DFT results

NaLiH4N2 in Fdd2, (010) surface, 6.3 Å film by PBEsol+D3(BJ) (remark: doubtful: it includes the strain energy of another functional's geometry) → surface energy 0.4 J/m2
CdS, (11-20) film, about 8 Å thick, with Te for the outermost S by DFT (LDA) → theoretical smallest direct gap 1.656 eV
tetragonal AlN₂Sc in P-4m2 by GW (G0W0@PBEsol) → theoretical band gap 3.1 eV
AlCu in C2/m, (100) surface, 11.3 Å film by r2SCAN+D3(BJ) (remark: doubtful) → density of states within about 0.2 eV of the Fermi level 0.353 states/eV per atom
rhombohedral FeNiSi₄(11-20) surface in R-3m, 3.8 Å thick film by DFT-PBEsol (remark: doubtful: it includes the strain energy of another functional's geometry) → surface energy 1.7 J/m2
rhombohedral BGaP₂(11-20) surface in R3m, 7.0 Å thick film by DFT-PBE (remark: doubtful: it includes the strain energy of another functional's geometry) → surface energy 0.5 J/m2
AgSe, (110) film, about 10 Å thick, with Br for the outermost Se by DFT-PBE → work function 5.8 eV
L12 Co₃Ta(111) surface in Pm-3m, 8.3 Å thick film by DFT (LDA) (remark: doubtful: it includes the strain energy of another functional's geometry) → surface energy 3.2 J/m2
trigonal Hf₂S₁₀SnZr₂ in P-3m1 by HSE06@PBE → theoretical widest gap near the Fermi level 1.708 eV, theoretical gap between filled and empty levels 1.708 eV
cubic CsF₆MnRb in F-43m, iron-on-manganese substitution (Fe_Mn), substitution level 1/4 by DFT-PBEsol → theoretical widest gap near the Fermi level 1.381 eV, theoretical gap between filled and empty levels 0.000 eV
orthorhombic Ga₂LaNi in Cmmm by DFT (r2SCAN) (remark: doubtful: it includes the strain energy of another functional's geometry) → formation energy -0.7 eV/atom
W2MoGe2Si4 in C2/m, (010) surface, 6.9 Å film by DFT (r2SCAN) → work function 4.3 eV